Computed values

formula, system, functional, remark, result
vacuum-separated Hf0.5Zr0.5O2 (100) slab containing 6 cation planes and constructed from the antipolar orthorhombic structure (space group Pbca), "indexed on a 10.0 × 5.2 × 5.1 Å cell, Hf and Zr in alternate planes, with 3 H2O taken up on each face per 27 Å² cell", HSE06 on r²SCAN+rVV10 geometries, not checked against measurements; some molecules are loosely bound and turn easily; sensitive to the arrangement of H; the k-mesh can miss a band edge, ionization energy averaged over both surfaces 7.34 eV; electron affinity averaged over both surfaces 1.56 eV
"substrate-free HfO2 film with a thickness of 8 cation layers, cut parallel to the (011) plane of the polar Pca21 crystal", "polar axis c, with 3 × (O replaced by NH) on each face per 37 Å² cell", one-shot HSE06 on r²SCAN+rVV10 orbitals and geometries, not checked against measurements; it may have no barrier to the lower form; sensitive to the arrangement of H; only metastable; the k-mesh can miss a band edge, IE of the P⁻ face 5.17 eV; EA of the negatively polarized surface 1.69 eV